Simulation summary

Q: What does PBEsol ΔSCF on HSE06 geometries give for a Si atom (bonded to 4 O at 1.57 to 1.74 Å; 2.3 Å from the defect's centre; 2.3 Å into the amorphous SiO2 from the interface) at interstitial H (charge +1; 1.2 Å into the amorphous SiO2 from the interface) in a stack of SiO₂ layer on the (110) surface of silicon (remark: atoms' shifts narrowly missed their lab check; one small model of the interface; the frozen core made Si's shifts 12% too large in test molecules; includes this model's interface dipole)?
A: The Si 2p binding energy shift with respect to the average in the interior of defect-free silicon is 4.43 eV, the Si 2p initial-state shift with respect to the average binding energy in the interior of the silicon without the defect is 2.45 eV and the Si 2p BE shift due to core-hole screening, relative to the mean line inside the Si in the absence of the defect is 1.98 eV.

Q: What does HSE06 ΔSCF give for a Si atom (bonded to 1 O at 1.63 Å, 2 C at 1.78 to 1.91 Å and 1 N at 1.79 Å; 1.8 Å from the defect's centre; 0.8 Å into the 4H-SiC from the interface) at a C dangling bond (backed by three Si) (charge -1; 0.7 Å into the 4H-SiC from the interface) in a stack of nitrided SiO2 on 4H-SiC(11-20) (remark: atoms' shifts narrowly missed their lab check; one small model of the interface; the frozen core made Si's shifts 12% too large in test molecules)?
A: The XPS binding-energy shift of Si 2p from the same atom's defect-free value is -1.10 eV.

Task: estimate the r²SCAN ΔSCF result for a substitutional platinum atom complexed with an oxygen interstitial defect in c-elemental silicon (charge 0, atom: Si with 1 O at 1.62 Å, 1 Pt at 2.31 Å and 2 Si at 2.34 Å, 1.6 Å from the defect) (remark: such values missed their lab check; one k-point can split like atoms by about 0.3 eV; the frozen core may make Si's shifts 10 to 20% too large).
Answer: Si 2p XPS chemical shift relative to the defect-free host 0.65 eV, initial-state contribution to the Si 2p core-level shift relative to the perfect crystal 0.48 eV and final-state relaxation contribution to the Si 2p BE shift from the perfect-lattice value 0.17 eV